First-principles data

Q: What does MACE-MPA-0 (machine-learned potential) give for GaAlPSb (Cm)?
A: The compression modulus is 68 GPa.

Task: estimate the PET-OMat-S+D3(BJ) (machine-learned potential) result for WGaSe₄ (C2/m).
Answer: compression modulus 62 GPa